First-principles data

| Formula | Space group | System | Method | Remark | Substitutional energy [eV] |
|---|---|---|---|---|---|
| S2Zr | P63mc, #186 | S-site Cl (site 1 of 2), on 1 of 16 sublattice sites | DFT (LDA) | doubtful: it includes the strain energy of another functional's geometry | -0.5 |
| MoTa3W3 | Cm, #8 | W-site Bi (site 1 of 3), on 1 of 12 sublattice sites | r2SCAN+SOC | doubtful: it includes the strain energy of another functional's geometry | 3.2 |
| IrPTe | Pbca, #61 | P-site Sn, on 1 of 8 sublattice sites | DFT (PBEsol) | - | 1.6 |
| stannite Cu2GeTe4Zn | - | Te-site Si, on 1 of 16 sublattice sites | vdW-DF-cx | doubtful: it includes the strain energy of another functional's geometry | 1.4 |